Simulation summary

Compound, Case, Functional, Mean density of states in a window of roughly ±0.2 eV centred on EF [states/eV per atom]
GaSbSTe2, sheet, DFT-PBEsol, 0.353